First-principles data

| Crystal | Method | Remark | Result |
|---|---|---|---|
| BaO₂(110) grown on MgB₉N(101̄1) | r2SCAN+rVV10 | - | work per unit area to separate the interface into two free surfaces 1.64 J/m²; minimum distance across the interface d_min 1.33 Å; interface dipole -1.80 eV |
| Ba(110) on a B-terminated ZrB₂(0001) substrate | r2SCAN+rVV10 | - | reversible work per unit area to separate the interface into two free surfaces 3.21 J/m²; min(W_sep, 2γ_metal) 0.80 J/m²; wetting angle θ 0 degrees; interlayer distance at the interface 2.32 Å |
| TiGe₂(001) grown on PdSe₂(001) | r2SCAN+rVV10 | this method failed a lab check: work of separation | work per unit area to separate the interface into two free surfaces 1.04 J/m² |
| Bi(011̄2) grown on LiRhO₂(101̄4) | r2SCAN+rVV10 | this method failed a lab check: work of separation | work per unit area to separate the interface into two free surfaces 0.99 J/m² |
| P63mc BeO(10-10) on P63/mmc Li3As(10-10) | r2SCAN+rVV10 | - | work per unit area to separate the interface into two free surfaces 0.84 J/m²; minimum distance across the interface d_min 1.91 Å; interface dipole 0.24 eV |
| R-3m Bi(0001) on Pm-3m TiIr3(100) | r2SCAN+rVV10 | - | work per unit area to separate the interface into two free surfaces 2.58 J/m²; minimum distance across the interface d_min 2.82 Å; work function difference (Bi minus TiIr₃) -0.96 eV |
| BaMg₂Bi₂(101̄1) grown on RuGa₂(111) | r2SCAN+rVV10 | - | work per unit area to separate the interface into two free surfaces 1.26 J/m²; minimum distance across the interface d_min 2.68 Å; interface dipole -1.26 eV |
| Pnma FeB(110) on Fdd2 Sr3As4(110) | r2SCAN+rVV10 | this method failed a lab check: work of separation | work per unit area to separate the interface into two free surfaces 1.96 J/m² |
| R-3m Bi(01-12) on Pna21 ZnSiN2(010) | r2SCAN+rVV10 | this method failed a lab check: work of separation | work per unit area to separate the interface into two free surfaces 0.57 J/m² |
| I41/amd Sn(100) on Pnma SrTa2O6(100) | r2SCAN+rVV10 | this method failed a lab check: work of separation | work per unit area to separate the interface into two free surfaces 0.57 J/m² |
| hexagonal Co(101̄1) grown on Ca₄Bi₂O(001) | r2SCAN+rVV10 | this method failed a lab check: work of separation | work per unit area to separate the interface into two free surfaces 1.66 J/m² |
| P63/mmc GaS(0001) on Fm-3m ScN(100) | r2SCAN+rVV10 | - | work per unit area to separate the interface into two free surfaces 0.46 J/m²; minimum distance across the interface d_min 2.95 Å; interface dipole 0.09 eV |
| ErMg(111) grown on ThIr₅(0001) | r2SCAN+rVV10 | - | work per unit area to separate the interface into two free surfaces 6.46 J/m²; minimum distance across the interface d_min 2.72 Å; work function difference (ErMg minus ThIr₅) -2.63 eV |
| Cr₂AlC(0001) grown on Pd₃B(010) | r2SCAN+rVV10 | - | work per unit area to separate the interface into two free surfaces 4.36 J/m²; minimum distance across the interface d_min 2.47 Å; work function difference (Cr₂AlC minus Pd₃B) 0.09 eV |
| Ir(110) grown on TmNiSb(110) | r2SCAN+rVV10 | this method failed a lab check: work of separation | work per unit area to separate the interface into two free surfaces 3.74 J/m² |
| As(0001) grown on ZnGeP₂(110) | r2SCAN+rVV10 | this method failed a lab check: work of separation | work per unit area to separate the interface into two free surfaces 0.34 J/m² |